Calculated properties

PrCoSi (P4/nmm)
functional: LDA+SOC
remark: 4f moments left out
DOS near E_F (about ±0.2 eV): 0.776 states/eV per atom
highest spin moment of any atom: 0.185 Bohr magnetons
magnitude of the largest atomic orbital magnetic moment: 0.005 Bohr magnetons

YSeO3F (P2_1/m), +1.5% uniaxial strain along [100]
functional: GW (G₀W₀@r2SCAN)
calculated minimum vertical band gap: 6.766 eV

Nb2RuNi (P4/mmm)
functional: MS-PBEl
DOS near E_F (about ±0.2 eV): 0.862 states/eV per atom
Fermi-surface average of v_F: 5.079 10⁵ m/s

ordered Hf0.5Zr1.5Ag (P4mm)
functional: DFT-LDA
average volume per atom: 19.8 A^3/atom

SnSi5 (I-4m2)
functional: PET-OMAD-S (machine-learned potential)
average volume per atom: 22.1 A^3/atom

MgCd3SeTe3 (P3m1), -0.75% uniaxial strain along [11-20]
functional: HSE
average volume per atom: 33.2 A^3/atom

NaPH2 (Imm2)
functional: r²SCAN
average volume per atom: 15.3 A^3/atom

In2Ga2S2TeSe (Pm)
functional: r²SCAN
remark: doubtful: it relaxed to a cell whose proportions differ from the given one's by over 8%
E_form: -0.58 eV atom⁻¹

Na2TlCl3 (Immm)
functional: GGA-PBEsol
hole effective mass (harmonic mean over directions): 0.727 mₑ
Hill-averaged shear modulus G_H: 10.48 GPa
Young's modulus E in the Hill approximation: 27.40 GPa
VRH Poisson's ratio: 0.307
longitudinal sound speed in the polycrystalline material: 3.132 km s⁻¹

Ti2ZrNi4Sb4 (I-42m)
functional: GGA-PBEsol
hole effective mass (harmonic mean over directions): 0.832 mₑ
Hill-averaged shear modulus G_H: 66.07 GPa
Young's modulus E in the Hill approximation: 168.6 GPa
single-crystal elastic constant C11: 219.0 GPa
single-crystal elastic constant C12: 82.82 GPa
single-crystal elastic constant C13: 80.84 GPa

Cd2BeZnS2Se2 (Pm)
functional: HLE16
average electronic part of the relative permittivity: 4.739
polarization-averaged long-wavelength refractive index: 2.177

PtSe2 (R-3m)
functional: HSE06+D3(BJ)
calculated VBM–CBM gap: 0.30 eV
experimental value: PtSe2 (1T, P-3m1): band gap = 0.62 eV (film, bilayer, scanning tunneling spectroscopy)

Pt5Zn (C2/m)
functional: BEEF-vdW
calculated VBM–CBM gap: 0.00 eV

Cd3Zn2Se2Te3 (R3m), -1.5% biaxial strain in the (0001) plane
functional: GGA-PBEsol
lowest q = 0 optical phonon frequency ν_opt (minus sign if imaginary): 23.36 1/cm

Cs2La2SSe3 (P3m1), +0.75% biaxial strain in the (0001) plane
functional: HSE12
calculated VBM–CBM gap: 3.33 eV

Ge4SnSSe4 (R3m), +2.25% uniaxial strain along [1-100]
functional: r²SCAN
remark: without LO-TO splitting
highest Γ-point phonon frequency: 252 1/cm

ordered Ga0.5Al0.5N (R-3m), +0.8% uniaxial strain along [11-20]
functional: GGA-PBEsol
E(ε) − E(0): 0.758 meV atom⁻¹
stress along the uniaxial loading direction (positive for tension): 3.559 GPa

Sc3Y2N5 (I4/mmm)
functional: HSE
remark: doubtful: it includes the strain energy of another functional's geometry
E_form: -1.96 eV atom⁻¹

Pb2SiS4 (P2_1/m)
functional: DSH
calculated VBM–CBM gap: 2.89 eV

Ta2NbWRu2 (Cmmm), +1.5% uniaxial strain along [001]
functional: r²SCAN
maximum first-shell bond length around ruthenium: 3.235 Å
average strain perpendicular to the loading direction: -0.499 %

B2PSb (R3m)
functional: MACE-MPA-0+D3(BJ) (machine-learned potential)
lowest q = 0 optical phonon frequency ν_opt (minus sign if imaginary): 73.82 1/cm

GeAs2Te4 (R-3m), -1.2% uniaxial strain along [1-100]
functional: r2SCAN+rVV10
E(ε) − E(0): 1.012 meV atom⁻¹
stress along the uniaxial loading direction (positive for tension): -0.964 GPa

Sr2Ta2O7 (Cmcm), +2.25% shear strain between [100] and [001]
functional: r²SCAN
mean nearest-neighbour distance: 2.040 Å
minimum first-shell coordination distance d_min of Sr: 2.463 Å
maximum first-shell bond length around strontium: 2.863 Å

Nb2VCuAu (I4mm)
functional: r2SCAN+SOC
DOS near E_F (about ±0.4 eV): 0.669 states/eV per atom